Simulation summary

When a two-dimensional crystal of rhombohedral NbS2 in R-3m (2L) is calculated with rev-vdW-DF2, the vacuum work function is 5.56 eV. We ran AM05 on a neutral Ca vacancy (site 1 of 2) in Ca3AsP2 in P-62m (36-atom cell) and found that its calculated E_gap (HOMO-LUMO) is 0.000 eV. We ran PBEsol+DMFT on I substituting for Se in Pd5HgSe in P4/mmm (1 in 4) and found that its largest lasting magnetic moment of any d shell in the paramagnetic regime is 0.024 μB and its largest instantaneous d-shell magnetic moment is 0.677 μB. We ran r2SCAN on a neutral V vacancy (site 2 of 4) in Hf3NbV8 in Cm (36-atom cell) and found that its mean outward relaxation of the nearest neighbours around the defect is -0.300 Å and its largest displacement of a host atom is 1.673 Å. We ran LDA on tetragonal Tl2MnBr2Cl4 in I4/mmm and found that its conduction-band effective mass is 0.54 m0. When FeCuO in P4/nmm is calculated with r2SCAN (remark: not the ground state; doubtful: it includes the strain energy of another functional's geometry), the heat of formation is -0.61 eV/atom. When triclinic MgZnIn2Si2N6 in P1 is calculated with PBEsol, the bulk modulus B is 170 GPa. When orthorhombic Ba3In2Ge2(100) in Immm (8.9 Å thick film) is calculated with HSE06, the density of states within about 0.2 eV of the Fermi energy is 0.758 states/eV per atom. We ran HSEsol on orthorhombic BeZnS2(010) in Pmc2_1 (6.3 Å thick film) and found that its electron affinity is 2.50 eV. We ran PBEsol on orthorhombic Ir2Ag3PtNi2Al8 in Amm2 and found that its density of states within about 0.4 eV of the Fermi energy is 0.308 states/eV per atom and its ΔE_mix vs. I4mm IrPt2NiAl4 and I4mm IrAg2NiAl4 is -8.808 meV/atom. We ran PBEsol on tetragonal EuZn2Sn2(100) in P4/nmm (6.8 Å thick film) and found that its mean NN distance is 2.802 Å, its film thickness t from the outermost nuclear positions is 5.137 Å and its shortest nearest-neighbor distance is 2.628 Å. When FeCo6Ni5 in Immm is calculated with PBEsol, the lowest optical phonon frequency at Γ (imaginary shown as negative) is 145.7 cm-1. When Zr2NiAsP in P63/mmc is calculated with HSEsol, the density of states within about 0.4 eV of the Fermi energy is 0.191 states/eV per atom. We ran r2SCAN on the (100) surface of SiGe in C2 (3.5 Å film, hydrogen-capped) and found that its electron affinity is 2.50 eV. When Bi_Hf in B1 HfC (1 out of 16) is calculated with r2SCAN, the ΔE_sub is 8.38 eV. We ran optB86b-vdW on a two-dimensional crystal of rhombohedral Th2S2SeH2 in R-3m (2L) and found that its ionization potential (IP) is 7.24 eV. We ran PBEsol on neutral Ga_La in tetragonal La2AuGa7 in P-4m2 (30-atom supercell, referenced to the pure elements) and found that its energy of formation is 3.44 eV. We ran HSE06 on the (001) surface of ZnTa2O6 in P42/mnm (13.7 Å film) and found that its E_surf is 1.97 J m⁻². When a slab cut parallel to the (10-11) plane of FeSn (t ≈ 8 Å, outermost Sn atoms replaced with In) is calculated with r2SCAN, the magnetic moment per atom is 1.34 μB per atom. We ran TASK on monoclinic Pb6S2TeSe3 in Cm and found that its calculated bandgap is 1.33 eV. When P_Ir in tetragonal IrO2 in P4_2/mnm (1 out of 8) is calculated with HSE06, the density of states within about 0.4 eV of the Fermi energy is 0.265 states/eV per atom. We ran PBEsol on a (111) film of Mg3Ga (about 12 Å thick, with Al for the outermost Ga) (remark: doubtful) and found that its density of states within about 0.2 eV of the Fermi energy is 0.389 states/eV per atom. When trigonal In2CuAu3Sn3(11-20) in P3m1 (9.2 Å thick film) is calculated with N12, the vacuum work function is 3.95 eV. We ran optB86b-vdW on tetragonal Hf4CuP(101) in P4/mcc (8.1 Å thick film) and found that its vacuum work function is 3.83 eV. When Li substituting for Zn in Ca3Cu2Zn2Sb4 in P-3m1 (1 in 6) is calculated with rev-vdW-DF2 (remark: doubtful: it includes the strain energy of another functional's geometry), the ΔE_sub is -0.98 eV. We ran HSE06 on Pb_Ge in α-PbO2-type GeO2 (1 out of 8) and found that its ΔE_sub is 3.83 eV. We ran HSE06 on triclinic ZnCd5B2P2O14 in P1 (remark: doubtful: it includes the strain energy of another functional's geometry) and found that its ΔE_mix vs. Cm Zn3BPO7 and Cm Cd3BPO7 is 9.588 meV/atom. We ran r2SCAN on tetragonal ScRhCu2(100) in I4/mmm (3.7 Å thick film) and found that its vacuum work function is 3.40 eV. We ran rVV10 on a neutral Ga vacancy (site 1 of 4) in Ga4TeS3 in P3m1 (32-atom cell, from the pure elements) and found that its energy of formation is 2.55 eV. When neutral Ag_i in monoclinic Au4Ag7Sb in C2/m (36-atom supercell, referenced to the pure elements) is calculated with PBEsol, the energy of formation is 2.57 eV. When cubic Cr4CuTe8 in F-43m is calculated with PBEsol, the volume is 24.2 Å³/atom. When Pt_Sn in stannite Cu2CdSnS4 in I-42m (1 out of 5) is calculated with PBEsol, the ΔE_sub is 1.67 eV.